Calculated properties

r2SCAN+rVV10 run on adsorbate-free Si(001)-(2x1), band of the Si-H stretch of SiH3 bonded to Si (the lower in wavenumber of 2 such; one mode per cell) at the reacting site after the step Si2H6(g) → Si2H5* + H* (at the two atoms of one dimer (bare Si and bare C)), 2.4 nm² supercell (remark: the product may have lower forms) finished: mean length of the stretching bonds = 1.501 Å, Cartesian force constant between the bond's two atoms (along the bond) = 14.5 eV/Å²
DFT-PBEsol run on amorphous SiO2 with 4.1 OH per nm², band of the O-H stretch of weakly hydrogen-bonded OH bonded to Si (one mode per cell), 1.5 nm² cell (remark: one small patch, and a learned potential made the glass) finished: mean length of the stretching bonds = 0.978 Å